DFT results

r²SCAN run on Y3Co2 (Cmmm) finished: first-neighbor distance r(Co–Co) = 2.25 Å, minimum yttrium–cobalt bond distance d_min = 2.91 Å
r2SCAN+rVV10 run on Hg2P2Se6 (C2/c) finished: convex hull distance ΔE_hull = 0.0 meV per atom, E_coh per atom = 2.67 eV atom⁻¹, theoretical density = 6.11 g/cm^3, DFT+SOC formation energy = -0.190 eV atom⁻¹; vs measured: density = 6.15 g/cm³ (monoclinic, calculated from X-ray cell)